DFT results

Hf4S4Se3Te (space group P3m1), Cl substituting for S (site 1 of 4), 1 in 12 | r2SCAN+D3(BJ) | lattice parameter a 3.705 Å | c-axis lattice parameter 24.61 Å | mean dopant–neighbour distance over the 3 closest atoms 2.711 Å | relative change in volume per atom -0.042 %
HfMnPd₆ (space group P6₃/mmc, #194), chromium on the manganese site, 25% Cr doping | PBEsol | lattice parameter a 5.539 Å | c-axis lattice parameter 8.991 Å | mean dopant–neighbour distance over the 12 closest atoms 2.759 Å | relative change in volume per atom -0.109 %
RhPt₂Zn (space group Cmmm, #65), cobalt on the rhodium site, on 1 of 8 sublattice sites | r2SCAN | lattice parameter a 5.522 Å | unit-cell parameter b 7.547 Å | c-axis lattice parameter 2.746 Å | mean dopant–neighbour distance over the 12 closest atoms 2.710 Å | relative change in volume per atom -0.365 %
Cu₂CdSnS₃Se (space group Cm, #8) | r2SCAN | lattice parameter a 7.983 Å | unit-cell parameter b 7.987 Å | c-axis lattice parameter 6.790 Å
Pt₄SSe₅Te₂ (space group P3m1, #156), arsenic on the tellurium site (site 1 of 2), on 1 of 6 sublattice sites | r2SCAN+D3(BJ) | lattice parameter a 3.788 Å | c-axis lattice parameter 20.24 Å | mean dopant–neighbour distance over the 3 closest atoms 2.479 Å | relative change in volume per atom -1.396 %
La2Ir4Sn3Ge (space group P-4m2) | r2SCAN | lattice parameter a 4.455 Å | c-axis lattice parameter 10.69 Å
NaScIn₂Cl₆ (space group R3, #146), mercury on the indium site (site 2 of 2), on 1 of 8 sublattice sites | r2SCAN | lattice parameter a 7.372 Å | c-axis lattice parameter 17.25 Å | mean dopant–neighbour distance over the 6 closest atoms 3.158 Å | relative change in volume per atom -1.272 %
Cd₄Hg₂Se₃Te₃ (space group P3m1, #156), gold on the mercury site (next to 1 Se and 3 Te), on 1 of 6 sublattice sites | r2SCAN | lattice parameter a 4.469 Å | c-axis lattice parameter 22.00 Å | mean dopant–neighbour distance over the 4 closest atoms 2.670 Å | relative change in volume per atom -1.084 %
Mg2Rh5CoB2 (space group P4/mbm), Zn substituting for Mg, 1 in 8 | r2SCAN | lattice parameter a 9.311 Å | c-axis lattice parameter 2.893 Å | mean dopant–neighbour distance over the 15 closest atoms 2.809 Å | relative change in volume per atom -0.344 %
Pt₂CuAl₂ (space group P4/mbm, #127) | r2SCAN | lattice parameter a 7.254 Å | c-axis lattice parameter 2.807 Å
ErPdCu₄ (space group F4̄3m, #216), lithium on the palladium site, on 1 of 4 sublattice sites | PBEsol | lattice parameter a 6.970 Å | mean dopant–neighbour distance over the 16 closest atoms 2.927 Å | relative change in volume per atom 0.682 %
Fe6CoPt (space group P4/mmm), Mn substituting for Fe (site 3 of 3), 8.33% Mn | PBEsol | lattice parameter a 4.049 Å | c-axis lattice parameter 5.756 Å | mean dopant–neighbour distance over the 8 closest atoms 2.541 Å | relative change in volume per atom 0.094 %